## a bilayer of MoSSe (S-Mo-Se from the bottom) on MoSSe (Se-Mo-S from the bottom) sliding from AbA BcB to AbA CaC stacking, at -4% biaxial strain, sites lettered from the bottom, anions in capitals
r2SCAN+rVV10 results
remark: not checked against measurements
area-normalised energy barrier to interlayer sliding: 1.621 meV Å⁻²
peak shear stress between the layers: 457 MPa
monolayer (1L) 2D stiffness C11: 176.9 N/m
monolayer (1L) 2D stiffness C12: 38.7 N/m